Computed values

a-Ag–Ge–Sb–Se (7 at.% Ag, 7 at.% Ge, 25 at.% Sb and 61 at.% Se)
functional: r2SCAN+rVV10
remark: a learned potential made the glass; this method failed its lab check; its conductivities tend to be low
Allen-Feldman thermal conductivity at 300 K: 0.166 W/(m K)
thermal diffusivity at 300 K: 0.121 mm²/s